Computed values

crystal  space group  theory  L* (CIELAB colour)  a*  CIELAB yellow-blue coordinate b*  CIELAB chroma
Ti4CrPd3  P4/mmm  r2SCAN  76  3  3  4
Ir₂RhTi₄  R3̄m  r2SCAN  75  3  -2  4
ordered YAuGe₀.₅Si₀.₅  P3m1  r2SCAN  82  -2  10  10
Sc3Au2Ga3  P-62m  r2SCAN  78  0.00  5  6